DFT results

We ran r2SCAN on the (010) surface plane of CdZn4S3Te2 in Imm2 (4.1 Å film) and found that its E_surf is 0.31 J/m^2. When neutral aluminum on the sodium site in NaAlSe2 in I-42d (32-atom cell) is calculated with HSE06, the calculated widest gap in the density of states around EF is 1.730 eV and the calculated energy of the lowest unoccupied state relative to the highest occupied state is 1.730 eV.